Computed values

tetragonal BiScCd (space group P4/nmm); vdW-DF2; electronic density of states near the Fermi level (within about 0.2 eV) 0.446 states/eV per atom
tetragonal PdSc2Sb3 (space group P-4m2); r2SCAN (remark: doubtful); electronic density of states near the Fermi level (within about 0.2 eV) 0.574 states/eV per atom
C15 Co2Ti; WC; electronic density of states near the Fermi level (within about 0.2 eV) 1.402 states/eV per atom
C15 Ni2Ca (space group Fd-3m); PBEsol; electronic density of states near the Fermi level (within about 0.2 eV) 0.902 states/eV per atom; shear modulus (VRH average) 48.28 GPa; aggregate Young's modulus Y (VRH) 125.6 GPa; C11 157.7 GPa; C12 79.06 GPa; C44 55.35 GPa
tetragonal Al3Co4Ta (space group P4/mmm); WC; electronic density of states near the Fermi level (within about 0.2 eV) 0.414 states/eV per atom
Nb5Se4 (space group I4/m); PBEsol; electronic density of states near the Fermi level (within about 0.2 eV) 0.533 states/eV per atom
MnCr2Co3 (space group C2/m), on the lattice of MnPt2Co3; r2SCAN; electronic density of states near the Fermi level (within about 0.2 eV) 1.038 states/eV per atom; DOS spin polarization near E_F 55.66 %; largest atomic spin magnetic moment 3.872 μB
tetragonal Zn2Pt2Co2ZrHf (space group P-4m2); r2SCAN; electronic density of states near the Fermi level (within about 0.2 eV) 0.292 states/eV per atom; DOS spin polarization near E_F 76.91 %; largest atomic spin magnetic moment 1.379 μB